Formula  Symmetry  Case  Functional  Remark  Result
Tl2BaPb2Te4 (thallium barium lead telluride)  #12  -  AM05  doubtful: it includes the strain energy of another functional's geometry  formation energy -0.58 eV per atom
Sc5GeSeS4  #12  -  LDA  -  density of states within about 0.4 eV of the Fermi level 0.227 states/eV per atom
Ga6As3P2Sb  #8  -  LDA  -  median energy of the optical transitions 2.895 eV
COSe  R3m  +1.5% biaxial strain in the (10-10) plane  r2SCAN+D3(BJ)  doubtful  hole mass (harmonic mean over directions) 2.344 m_e
In2SSe2  #9  -  HSE06  doubtful: it includes the strain energy of another functional's geometry  formation energy -0.63 eV per atom
Pb2TiO4  I4/mmm  -  GLLB-SC  doubtful  electron effective mass 0.85 electron masses
Fe-Al-Sn compound Fe14AlSn  #65  -2% isotropic strain within the (010) plane  PBEsol  -  lattice constant a 5.700 Å; lattice constant b 8.088 Å; lattice constant c 7.811 Å; density 8.554 g/cm³; mean distance to the nearest neighbour 2.385 Å; shortest distance from Al to its first shell of neighbours 2.474 Å
Sr-Sc-Ag-Ga compound SrScAg2Ga2  #164  -  SevenNet-0 (machine-learned potential)  -  volume 23.0 Å³ per atom